SnGe2O6 (space group C2)
functional: PBE
incompressibility: 30 GPa

h-gallium monotelluride, atomically thin sheet, 3 layers
functional: PBE+D3(BJ)
nearest-neighbor distance averaged over all atoms: 2.561 Å
height difference Δz between the highest and lowest atoms: 21.75 Å
mean interlayer distance: 8.368 Å

chalcopyrite-type zinc tin diphosphide(110) surface, 4.0 Å film
functional: PBE
surface energy: 0.60 J m-2

cubic gallium monoarsenide(110) surface, 18.1 Å film
functional: PBEsol
nearest-neighbor distance averaged over all atoms: 2.454 Å
slab thickness between the outermost nuclei: 16.59 Å
smallest interatomic separation: 2.434 Å

MgCd2Zn3O6 (space group P31m), (10-10) surface, 5.1 Å film
functional: r2SCAN+D4
valence band maximum below the vacuum level: 5.82 eV

Fe2Ni3Al5 (space group C2/m)
functional: PBEsol
electronic density of states near the Fermi level (within about 0.2 eV): 0.504 states/eV per atom

Ge2BiSbTe5(010) surface (space group Cm), 12.1 Å film
functional: r2SCAN
conduction band minimum below the vacuum level: 3.96 eV

HfVH4 (space group R-3m), neutral hafnium on the vanadium site, 24-atom cell
functional: LDA
electronic density of states near the Fermi level (within about 0.4 eV): 0.465 states/eV per atom
total magnetic moment per cell: 0.001 μ_B
maximum atom-resolved spin moment: 0.000 μ_B